{"formula": "ScAl₂N₃", "sg": "P3m1", "case": "+2% strain applied along the [0001] axis", "xc": "GGA-PBEsol", "remark": "doubtful", "harmonic average of the effective mass of holes over crystal directions [m₀]": 1.014}
{"formula": "Na₂Te", "sg": "Fm3̄m", "xc": "PBEsol+SOC", "harmonic average of the effective mass of holes over crystal directions [m₀]": 0.538}